Compound, Space group, Theory, Real part of the refractive index at 589 nm with the electric field 41° off the a axis, Refractive index along the b axis at 589 nm, Refractive index at 589 nm at 32° to the c axis
monoclinic C11H13N5, "C2/c, No. 15", r2SCAN+rVV10 shifted to the HSE06 gap, 1.61, 1.94, 2.13